Calculated properties

crystal & system & method & remark & core-level Al 2p3/2 binding-energy shift (relative to the substrate's own line) [eV] \\
\hline
a-Al$_{2}$O$_{3}$ (7.2 OH/nm²) & surface Al atom (bonded to 4 O, and to O of the adsorbate; 1.5 Å below the adsorbate-free surface's top heavy atom) beside reacted HCHO (turned into CH3O2 (with OH from the slab, on Al)), surface concentration Γ = 0.90 nm⁻² & PBEsol ΔSCF on r2SCAN+rVV10 geometries & one small patch, and a learned potential made the glass; the surface is metastable, as it has a lower form; other products may be lower & 0.45 \\